Simulation summary

r2SCAN gives the (11-1) surface of LiMg16Zn15Te31F in Cm a surface energy σ of 0.32 J/m2. r²SCAN+rVV10 predicts that a (100)-oriented ordered Hg0.5Zn0.5SiAs2 surface in No. 82 has a surface energy σ of 0.78 J/m2.